With r2SCAN+rVV10, we obtain for LaCuSn (P63/mmc) a net moment of 0.00 μB per atom.

Calculations on Ba6Y2Ti4O17 (P63/mmc) with r2SCAN yield a net moment of 0.00 μB per atom.

With r2SCAN+U, we obtain for tetragonal radium lanthanum iron oxide RaLaFe<sub>2</sub>O<sub>5</sub> (P4/mmm, no. 123) a net moment of 0.00 μB per atom.

With r2SCAN+rVV10, we obtain for tetragonal indium aluminum nitride InAl<sub>3</sub>N<sub>4</sub> (I-42m, no. 121) a net moment of 0.00 μB per atom.

With r2SCAN, we obtain for rhombohedral dysprosium scandium phosphide DyScP<sub>2</sub> (R-3m, no. 166) (remark: 4f moments left out) a net moment of 0.00 μB per atom.

With r2SCAN+rVV10, we obtain for Cd4OS3 (I-42m) a net moment of 0.00 μB per atom.

Calculations on pyrochlore potassium metatantalate with r2SCAN yield a net moment of 0.00 μB per atom.

Calculations on trigonal Sc<sub>6</sub>CN<sub>2</sub> (P-31m, no. 162) with r2SCAN yield a net moment of 0.00 μB per atom.

Calculations on orthorhombic HfRuRh<sub>2</sub>In<sub>2</sub> intermetallic (Cmmm, no. 65) with r2SCAN yield a net moment of 0.00 μB per atom.

With r2SCAN+U, we obtain for tetragonal KNaFeAlO<sub>4</sub> (P4<sub>1</sub>, no. 76) a net moment of 0.00 μB per atom.

With PBEsol, we obtain for orthorhombic chromium boride Cr<sub>5</sub>B<sub>6</sub> (Cmmm, no. 65) a net moment of 0.00 μB per atom.

With r2SCAN, we obtain for trigonal titanium tantalum vanadium carbide TiTa<sub>2</sub>VC<sub>2</sub> (P3m1, no. 156) (remark: the magnetic order is undecided) a net moment of 0.06 μB per atom.

With r2SCAN, we obtain for tetragonal Hf<sub>2</sub>Si (dihafnium silicide) (I4/mcm, no. 140) a net moment of 0.00 μB per atom.

With r2SCAN, we obtain for rhombohedral zirconium boride ZrB<sub>3</sub> (R-3m, no. 166) a net moment of 0.00 μB per atom.

With r2SCAN, we obtain for In3Zr4SnTe4 (Pmmm) a net moment of 0.00 μB per atom.

Calculations on trigonal SrLa<sub>5</sub>Ga<sub>5</sub>SiO<sub>18</sub> (P3, no. 143) with r2SCAN yield a net moment of 0.00 μB per atom.

With r2SCAN, we obtain for orthorhombic tungsten oxide W<sub>5</sub>O<sub>12</sub> (Aem2, no. 39) a net moment of 0.00 μB per atom.

With r2SCAN, we obtain for orthorhombic lanthanum zirconium oxide La<sub>2</sub>ZrO<sub>5</sub> (Pnma, no. 62) a net moment of 0.00 μB per atom.

Calculations on Ti3P (Pnma) with r2SCAN yield a net moment of 0.00 μB per atom.

Calculations on Rb3LiGe9 (P4) with r2SCAN yield a net moment of 0.00 μB per atom.

Calculations on hexagonal barium niobium oxide BaNb<sub>4</sub>O<sub>11</sub> (P6<sub>3</sub>22, no. 182) with r2SCAN yield a net moment of 0.00 μB per atom.

Calculations on TeO3 (P42/mnm) with r2SCAN+rVV10 yield a net moment of 0.00 μB per atom.

Calculations on rhombohedral Ti<sub>5</sub>C<sub>2</sub>N (R-3m, no. 166) with r2SCAN (remark: the magnetic order is undecided) yield a net moment of 0.00 μB per atom.

With r2SCAN+rVV10, we obtain for TaTe (P-6m2) a net moment of 0.00 μB per atom.

With PBEsol, we obtain for orthorhombic magnesium iridium silicide Mg<sub>2</sub>Ir<sub>2</sub>Si (Immm, no. 71) a net moment of 0.00 μB per atom.

With PBEsol, we obtain for tetragonal W<sub>4</sub>Re intermetallic (I4/mmm, no. 139) a net moment of 0.00 μB per atom.

With r2SCAN, we obtain for orthorhombic LiGe<sub>2</sub>N<sub>3</sub> (Cmc2<sub>1</sub>, no. 36) a net moment of 0.00 μB per atom.

Calculations on BeGa2SnP4 (P-42m) with r2SCAN yield a net moment of 0.00 μB per atom.

Calculations on orthorhombic lutetium zirconium gallium nitride Lu<sub>2</sub>Zr<sub>4</sub>Ga<sub>3</sub>N<sub>3</sub> (Cmcm, no. 63) with r2SCAN yield a net moment of 0.00 μB per atom.

With r2SCAN, we obtain for tetragonal ZrGa<sub>3</sub> intermetallic (I4/mmm, no. 139) a net moment of 0.00 μB per atom.

Calculations on TlY2BiTa2O12 (P2/c) with r2SCAN yield a net moment of 0.00 μB per atom.

Calculations on orthorhombic molybdenum boride Mo<sub>5</sub>B<sub>6</sub> (Cmmm, no. 65) with r2SCAN yield a net moment of 0.00 μB per atom.